Simulation summary

- CoIrZn (I4mm, no. 107): r2SCAN formation energy -0.06 eV/atom
- Sr$_2$CrF$_6$ (P4$_2$/mnm, no. 136): r²SCAN+U nearest-neighbour bond length d(Cr–F) 2.01 Å, nearest-neighbour bond length d(Sr–F) 2.36 Å
- La$_2$Pt$_9$Zn (Cmmm, no. 65): r2SCAN ⟨q$_{Bader}$⟩(La) 1.77 e, ⟨q$_{Bader}$⟩(Pt) -0.46 e, ⟨q$_{Bader}$⟩(Zn) 0.59 e
- MgMn$_5$FeO$_{12}$ (P1, no. 1): r²SCAN+U+rVV10 C$_{44}$ 19.0 GPa, C$_{55}$ 20.4 GPa, C$_{66}$ 124 GPa, C$_{14}$ -0.7 GPa, C$_{15}$ -4.3 GPa, C$_{16}$ 13.0 GPa